Ge$_2$H$_3$NaO$_5$ [P1, no. 1] by DD-RSH-CAM → computed band gap 5.8 eV
SrRuRhP2 [I-4m2] by PBEsol → computed band gap 0.0 eV
BiClO$_2$Sn [I4mm, no. 107] by HSE06 → computed band gap 2.4 eV
Ir$_2$RhZn [Pmm2, no. 25] by HSE06 → computed band gap 0.0 eV
As$_3$B$_2$Ga [P3m1, no. 156] by HSE12 → computed band gap 0.9 eV
AgCaGaLa [F$\bar{4}$3m, no. 216], lattice parameters set to CaLaCuGa values by HSEsol → computed band gap 0.0 eV
MgO$_3$Zr [R3c, no. 161] by r2SCANh → computed band gap 6.3 eV
LaAlTa2O8 [Imm2] by CAM-B3LYP → computed band gap 7.6 eV
Cu$_2$Hf [P6/mmm, no. 191], biaxially strained by +1.5% in the (0001) plane by r2SCAN+SOC → computed band gap 0.0 eV
Ag2AlIn [R3m] by HSEsol → computed band gap 0.0 eV
Ag2CdSiS2Te2 [Fmm2] by HISS+SOC → computed band gap 1.2 eV
Ta3Ga2B2 [Immm] by HSE06 → computed band gap 0.0 eV